compound; symmetry; method; remark; magnetization M [μ_B/atom]
W2HfN4; Pbcn, orthorhombic; DFT (r2SCAN); -; 0.0
ZnOHF; P-3m1, trigonal; HSE06+D3; -; 0.0
ScCaGe; P4/nmm, tetragonal; DFT (r2SCAN); -; 0.3
Zr3Te4; P-3m1, trigonal; r2SCAN+rVV10; -; 0.0
CaIn2TeSe6; C2/m; r2SCAN+rVV10; -; 0.0
BiAlO3; I4/m; r2SCAN+rVV10; -; 0.0
Sn2Pt5; P4/mmm, tetragonal; DFT (r2SCAN); -; 0.0
W2NbCuSe6; P6_3/mcm, hexagonal; r2SCAN+rVV10; -; 0.0
V19Te16; Pm, monoclinic; r2SCAN+rVV10; -; 0.1
Cd2Hg2MgSe5; I-4m2, tetragonal; r2SCAN+rVV10; -; 0.0
AlPt2Ge; P2_1/c, monoclinic; DFT (r2SCAN); -; 0.0
NaHf2N3; Fddd; DFT (r2SCAN); -; 0.0
Ga2CoW3C; Fd-3m, cubic; DFT-PBEsol; -; 0.0
Mo7Ba24SeO48; P-1, triclinic; r2SCANh; -; 0.0
Ti9Si12Se2S; Pmmn, orthorhombic; DFT (r2SCAN); -; 0.0
Nb13Ba4RbO22; P4/nmm, tetragonal; DFT (r2SCAN); -; 0.0
NbHfTe4; P2/m, monoclinic; DFT (r2SCAN); the magnetic order is undecided; 0.2
RuCo2V; Cmcm, orthorhombic; DFT (r2SCAN); -; 0.0
Nb38TaO40; P4, tetragonal; DFT (r2SCAN); -; 0.0
Ag2InAlTe4; I-4; r2SCAN+rVV10; -; 0.0
SiTeS; P2_1/c, monoclinic; r2SCAN+rVV10; -; 0.0
Sc4Ce3N8; R-3m, rhombohedral; DFT (r2SCAN); -; 0.0
Ta16CrAl7O48; Cmmm, orthorhombic; DFT (r2SCAN); -; 0.1
TaTi6Sc2N9; P-31m, trigonal; DFT (r2SCAN); -; 0.0